{"compound": "PdUSe₃", "space_group": "#62", "method": "DFT-r2SCAN", "Pugh's ductility index (B/G)": 2.48, "longitudinal acoustic velocity [km s⁻¹]": 3.53, "speed of sound (transverse waves) [km s⁻¹]": 1.81, "Debye sound velocity vD [km s⁻¹]": 2.02, "θ_Debye [K]": 213, "minimum phonon thermal conductivity [W/(m K)]": 0.50}
{"compound": "GaC₄N₂H₄Cl₃", "space_group": "#15", "method": "r²SCAN+rVV10", "magnitude of CQ(N) [MHz]": 3.42, "highest N NQR frequency [MHz]": 2.94}
{"compound": "MgMn₄Si₈O₂₂", "space_group": "#1", "method": "r²SCAN+U shifted to the HSE06 gap", "computed absorption onset relative to the band gap [eV]": 0.00, "direct absorption edge (α = 10 μm⁻¹) [eV]": 1.99, "direct-transition absorption coefficient α(589 nm) [per μm]": 12, "ideal solar conversion efficiency of a 0.5 micron thick PV cell without phonon-assisted absorption [%]": 15.9}
{"compound": "Mn₂InPaO₆", "space_group": "#146", "method": "r²SCAN+U shifted to the HSE06 gap", "direct absorption edge (α = 1 μm⁻¹) [eV]": 3.96, "computed absorption onset relative to the band gap [eV]": 0.27, "direct absorption edge (α = 10 μm⁻¹) [eV]": 4.48, "direct-transition absorption coefficient α(589 nm) [per μm]": 0.00, "ideal solar conversion efficiency of a 0.5 micron thick PV cell without phonon-assisted absorption [%]": 0.1}
{"compound": "C₂₆H₃₀Cu₂N₄O₁₀", "space_group": "#2", "method": "r²SCAN+rVV10 shifted to the HSE06 gap", "RI at 589 nm (vibration direction 26° from b)": 1.54, "refractive index at 589 nm for light polarized at 27° to a": 1.71, "RI at 589 nm (40° from the c axis)": 1.72}
{"compound": "Ag₃Zn₂Al", "space_group": "#123", "method": "DFT-r2SCAN", "silver 4d density of states at the Fermi energy per eV per silver atom": 0.034, "zinc 3d density of states at the Fermi energy per eV per zinc atom": 0.004, "aluminum 3p density of states at the Fermi energy per eV per aluminum atom": 0.26}
{"compound": "C7H13FeNO9", "space_group": "P-1", "method": "r²SCAN+U+rVV10 shifted to the HSE06 gap", "computed absorption onset relative to the band gap [eV]": 0.01, "direct absorption edge (α = 10 μm⁻¹) [eV]": 4.20, "direct-transition absorption coefficient α(589 nm) [per μm]": 2.1, "ideal solar conversion efficiency of a 0.5 micron thick PV cell without phonon-assisted absorption [%]": 17.5}
{"compound": "AgZn₄Ga", "space_group": "#12", "method": "DFT-r2SCAN", "maximum ρλ over the transport axes [×10⁻¹⁶ Ω m²]": 10.7}
{"compound": "LiTlGeF₆", "space_group": "#149", "method": "DFT-r2SCAN", "EFG tensor eigenvalue Vzz for Li [×10²¹ V/m²]": 0.01, "quadrupole asymmetry parameter for lithium": 0.00, "magnitude of CQ(Li) [MHz]": 0.0099, "highest Li NQR frequency [MHz]": 0.0049, "EFG tensor eigenvalue Vzz for Tl [×10²¹ V/m²]": -8.97, "quadrupole asymmetry parameter for thallium": 0.00}
{"compound": "NaMo₆Br₁₃", "space_group": "#2", "method": "r²SCAN+U+rVV10", "minimum Mo–Br interatomic distance [angstrom]": 2.58, "minimum Na–Br interatomic distance [angstrom]": 2.81}
{"compound": "Ba₃LaInW₂O₁₂", "space_group": "#160", "method": "DFT-r2SCAN", "electron mass m* in the basal (ab) plane [m_e]": 1.7}
{"compound": "TlPu(AsO₄)₂", "space_group": "#12", "method": "r²SCAN+U", "E_f [eV/atom]": -1.80}